Calculated properties

Formula, System, Method, Remark, ¹⁷O C_Q [MHz], Asymmetry parameter of the nuclear quadrupole interaction
amorphous indium gallium oxide with an atomic In:Ga ratio of 2:1, "O atom (neighbours In at 2.08 Å (which has 5 O), In at 2.11 Å (5 O), In at 2.18 Å (6 O); 2.24 Å from the defect) at an O vacancy (charge +2; the missing O was bonded to 3 In; nearest metals In at 2.2 Å, In at 2.3 Å, In at 2.5 Å, In at 3.4 Å and In at 3.4 Å)", LAK on r²SCAN geometries, such values missed their lab check; a learned potential made the glass, 5.17, 0.29
non-crystalline In–Ga–Zn oxide with [In]:[Ga]:[Zn] = 3:2:1, "O atom (bonded to 3 In, 1 Ga and 1 Zn at 2.07 to 2.43 Å), no defects, quench #5", DFT (r2SCAN), such values missed their lab check; a learned potential made the glass, 1.42, 0.73